DFT results

When melilite-type Pr$_{2}$Be$_{2}$GeO$_{7}$ is calculated with r2SCAN meta-GGA, the √⟨u²⟩ per Cartesian component for Pr at 298 K is 0.063 Å, the √⟨u²⟩ per Cartesian component for Be at 298 K is 0.073 Å, the √⟨u²⟩ per Cartesian component for Ge at 298 K is 0.057 Å and the √⟨u²⟩ per Cartesian component for O at 298 K is 0.075 Å.